Calculated properties

According to r2SCAN, the W (1 0 0) surface in Pm-3n has an E_surf of 3.61 J m-2. As measured, W (Im-3m) has a mean surface energy of 2.9 J/m² (crystal-vapor).